crystal  space group  system  method  calculated band gap [eV]
NiCoIr₂  C2/m, no. 12  +1.5% uniaxial strain along [100], other dimensions held  HSE06 hybrid DFT  0.00
Sc3AsS2Se4  Cm  +0.75% uniaxial strain along [010]  HSE06+D3(BJ)  1.36
MoW₂S₆  Cm, no. 8  -  optB88-vdW  0.97
PbRbSbCl₆  P312, no. 149  -  r2SCANh  3.87
AlB₂P₃  P3m1, no. 156  at 5 GPa  HSE03  0.00
W₂SrBa₂O₉  R3̄m, no. 166  +3.38% shear strain between [1-100] and [0001]  rSCAN  3.12
Ba2Ag5LaSe5S  Cm  -  TASK  2.22
Ba2CaGeTe4  P2/m  on the lattice of Ba2CaSnTe4  ωB97X  6.33
NaCsAsH  P3m1, no. 156  -  MS2  1.27
GaB2N2As  P3m1  on the lattice of GaB2N2P  LAK  0.00
MoZr3STe7  P3m1  -  HSE06 hybrid DFT  0.00
NiSc₂InMg  Cmcm, no. 63  -  HSE12s  0.00